Computed values

At the GGA-PBEsol level, the (11-20) surface of ZrNb3C3 (R3m) (6.3 Å film) shows a work function of 3.49 eV.
At the DFT-LDA level, SrPt2As2 (P21/c) shows a density of states within about 0.4 eV of the Fermi level of 0.467 states/eV per atom.
At the GGA-PBEsol level, CrB-type YSi (001) (film thickness 17.1 Å) shows a surface energy of 1.38 J/m2.
At the mBEEF level, the (11-20) surface of CaMgAu2 (R-3m) (7.0 Å film) shows a work function of 3.24 eV.
According to GGA-PBEsol, a neutral molybdenum-on-tungsten antisite defect in WMo5N3 (P3m1, trigonal) (vs. pure elements, 36 atoms/cell) has a formation energy of -0.23 eV.
At the r²SCAN level, the neutral hydrogen interstitial in Rb2KAs (P63/mmc, hexagonal) (vs. pure elements, 32 atoms/cell) shows a formation energy of 0.30 eV.
At the r²SCAN level, Ti2CoCuAl4 (R-3m, rhombohedral) shows a density of states within about 0.4 eV of the Fermi level of 0.755 states/eV per atom.
At the rMS-RPBEl level, the (110) surface of ScFeAl2 (P4/mmm) (6.2 Å film) shows a magnetic moment of 0.64 μB/atom.
According to r²SCAN, Sb substituting for Se in ZnSe (P42/mnm) (1 in 16) has a substitution energy of 2.81 eV.
At the r²SCAN level, BaYIn2 (110) (P4/mmm, tetragonal) (film thickness 8.3 Å) shows a surface energy of 0.62 J/m2.
At the r²SCAN+rVV10 level, BaAu5 (10-10) (P6/mmm, hexagonal) (film thickness 4.0 Å) (remark: doubtful: it includes the strain energy of another functional's geometry) shows a surface energy of 1.24 J/m2.
According to r²SCAN, a neutral Se interstitial in Sr2YAgSe4 (P2/m) (32-atom cell) has a largest shift of a host atom of 1.962 Å.